Simulation summary

crystal; space group; case; functional; remark; result
Pb2ZnSeTe2; No. 156; -; DFT-r2SCAN; -; hole effective mass mh* harmonically averaged over directions 0.651 m₀
scheelite NaReO4; -; fixed AgReO4 cell; DFT-r2SCAN; -; "hole effective mass mh* harmonically averaged over directions 3.036 m₀; VRH shear modulus G 15.19 GPa; Young's modulus (Voigt–Reuss–Hill average) 39.11 GPa; second-order elastic constant C11 53.84 GPa; second-order elastic constant C12 11.66 GPa"
β-Zn2V2O7; -; -; DFT (LDA); -; hole effective mass mh* harmonically averaged over directions 2.424 m₀
CdBe3S2Te2; No. 35; -; DFT-r2SCAN; doubtful; hole effective mass mh* harmonically averaged over directions 0.367 m₀
Pb2ZrHfO6; Fm-3m; -; PBE+rVV10L; doubtful; hole effective mass mh* harmonically averaged over directions 1.596 m₀
GaAl3N4; Cm; -; DFT-r2SCAN; -; hole effective mass mh* harmonically averaged over directions 0.656 m₀
yttrium lutetium aluminum oxide (YLuAl2O6); No. 164; +3.6% uniaxial deformation along [0001], cell otherwise fixed; DFT-PBEsol; -; "hole effective mass mh* harmonically averaged over directions 1.260 m₀; strain energy 12.18 meV/atom; applied uniaxial stress (σ > 0 for tension) 9.553 GPa"
strontium hafnium tin oxide (Sr2HfSnO6); No. 225; fixed Sr2HfGeO6 cell; DFT-r2SCAN; doubtful; hole effective mass mh* harmonically averaged over directions 1.138 m₀